Computed values

| compound | space group | theory | remark | mixing energy relative to Ag₄AuSn and Pd₄AuSn in the C2 structure [meV/atom] |
|---|---|---|---|---|
| Ag3PdAuSn | P1 | DFT-PBEsol | doubtful | -20.85 |